Simulation summary

Formula	Symmetry	Method	Result
ScHf2N2S2	R-3m	r²SCAN	V/N 15.4 Å³ per atom
MgZrN2	P3m1	HSE06	calculated minimum direct energy gap 4.15 eV; calculated fundamental gap including spin–orbit effects 3.28 eV